Computed values

r2SCAN meta-GGA gives Ti₂MnSb₃(10-13) surface [P6₃/mmc] a surface energy of 1.03 J/m².

r2SCAN meta-GGA gives RbK₂P(100) surface [Fm-3m] (remark: may be polar) a surface energy of 0.53 J/m².

r2SCAN meta-GGA predicts that GeS₂(100) surface [Fd-3m] has a surface energy of 0.13 J/m².

r2SCAN+U gives the (011) surface of SrLaMnSbO6 [Pc] (remark: may be polar) a surface energy of 1.30 J/m².

r2SCAN meta-GGA predicts that the (10-12) surface of Mn2Fe3Ge [P63/mmc] has a surface energy of 1.76 J/m².

r2SCAN meta-GGA gives CoNiB(112) surface [P4/mbm] a surface energy of 2.64 J/m².

r2SCAN meta-GGA predicts that Sm₂CrNiSi₄(110) surface [Pmmn] has a surface energy of 1.56 J/m².

r2SCAN meta-GGA predicts that the (113) surface of TaNb3Be4B4 [P42cm] has a surface energy of 3.58 J/m².

r2SCAN+D4 gives the (100) surface of Li2CdGe [F-43m] a surface energy of 0.84 J/m².

r2SCAN+rVV10 predicts that GaSn₃Sb(31-1) surface [C2/m] has a surface energy of 0.75 J/m².

r2SCAN meta-GGA gives LaPtIn(11-21) surface [P-62m] (another cut) a surface energy of 1.06 J/m².

r2SCAN meta-GGA gives the (100) surface of YReN3 [Pnma] a surface energy of 1.32 J/m².

r2SCAN meta-GGA gives the (210) surface of PaRu3B [Pm-3m] a surface energy of 2.65 J/m².

r2SCAN meta-GGA gives cubic KTaO₃(211) surface a surface energy of 1.07 J/m².

r2SCAN meta-GGA predicts that the (061) surface of YFeSi2 [Cmcm] has a surface energy of 1.20 J/m².

r2SCAN meta-GGA predicts that the (001) surface of VMn7C [P4/mmm] has a surface energy of 1.85 J/m².

r2SCAN+rVV10 gives MnSn(OH)₆(11-23) surface [R-3] a surface energy of 0.86 J/m².

r2SCAN meta-GGA gives the (010) surface of MnPdPt [Pmmm] a surface energy of 1.92 J/m².

r2SCAN+rVV10 gives TlPb₂BiSe₄(001) surface [P4/mmm] a surface energy of 0.37 J/m².

r2SCAN meta-GGA predicts that TcMn₄Os₃(20-21) surface [P-6m2] has a surface energy of 2.52 J/m².

r2SCAN meta-GGA gives Ta₂TcC₂(001) surface [P4/nmm] a surface energy of 1.85 J/m².

r2SCAN meta-GGA predicts that TcMn₂Os(101) surface [P4/mmm] has a surface energy of 2.84 J/m².

DFT (PBEsol) predicts that the (010) surface of Nb8Mn12Be3Zn [P2/m] (no spin) has a surface energy of 3.07 J/m².

r2SCAN+rVV10 gives NO₂(100) surface [P-1] a surface energy of 0.14 J/m².

r2SCAN meta-GGA predicts that Pb₂Ta₂O₇(110) surface [Ima2] has a surface energy of 0.84 J/m².

r2SCAN meta-GGA gives the (10-13) surface of Cr2Mn3H5 [P-3m1] a surface energy of 0.98 J/m².

r2SCAN+rVV10 gives the (01-15) surface of CsZr3F13 [R-3m] a surface energy of 0.36 J/m².

r2SCAN meta-GGA predicts that the (131) surface of Mn2Ir [Cmmm] has a surface energy of 2.09 J/m².

r2SCAN meta-GGA predicts that HfTi₅Cr₆Ge₆(0001) surface [P-62m] has a surface energy of 1.98 J/m².

r2SCAN meta-GGA predicts that Cs₄(CN)Cl₃(111) surface [Aem2] has a surface energy of 0.17 J/m².

r2SCAN meta-GGA predicts that the (132) surface of NbCr2C2 [Cmcm] has a surface energy of 2.27 J/m².

r2SCAN meta-GGA predicts that NaCaSb(110) surface [P4/nmm] has a surface energy of 0.46 J/m².